Calculated properties

formula  space group  system  method  formation enthalpy [eV/atom]  expt.
ordered BeSiAs0.5P1.5  C2, No. 5  -  HSEsol  -0.41  -
BaSr2O3  P-3m1  -  r2SCAN+rVV10  -2.95  -
RuKP  P4/nmm, No. 129  -  r2SCAN+rVV10  -0.64  -
Li7FeTa8O24  P1  -  HSEsol  -2.69  -
Be4TaZr  F-43m, No. 216  -  DFT (r2SCAN)  -0.12  -
GaSrGe  P63/mmc, No. 194  -  DFT (r2SCAN)  -0.64  -
ReTa5  P4/mmm, No. 123  -  r2SCAN+rVV10  -0.19  -
Cu2PtSc  I4/mmm, No. 139  -  DFT (r2SCAN)  -0.62  -
Hf27N26  Fm-3m, No. 225  spin polarization neglected  DFT (r2SCAN)  -1.85  -
FePuSi2  P21/m, No. 11  -  DFT (r2SCAN)  -0.52  -
Sn16In31VSe16  P2, No. 3  -  r2SCAN+rVV10  -0.27  -
PrAsO3  P21/c  -  r2SCAN+rVV10  -2.66  -
GdH2 (gadolinium dihydride)  Fm-3m, No. 225  -  DFT (r2SCAN)  -0.74  formation enthalpy = -196.2 kJ/mol, or -0.6778 eV/atom (single crystal, 298 K)
FeBiDy2O7  Imma, No. 74  -  r2SCAN+U  -2.56  -
ReFeCaNaO6  P21, No. 4  -  DFT (r2SCAN)  -2.16  -
NbFeSb  F-43m  -  r2SCAN+rVV10  -0.26  -
CuNi12Mn3  P4/mmm, No. 123  -  DFT (r2SCAN)  -0.13  -
WPr7Cs24O24  Cm, No. 8  -  r2SCAN0  -1.88  -
GdNa3Br6  P21/c, No. 14  -  r2SCAN+rVV10  -1.91  -
Bi2InAu3  R-3m, No. 166  -  r2SCAN+rVV10  0.03  -
HfTeS  P3m1, No. 156  -  r2SCAN+rVV10  -1.37  -
Sn2MnBr6  C2/m, No. 12  -  r2SCAN+rVV10  -0.96  -
BiAsSe3  Pnma, No. 62  -  optB86b-vdW  -0.22  -
CdCuAgSiTeSe3  P1, No. 1  -  r2SCAN+rVV10  -0.36  -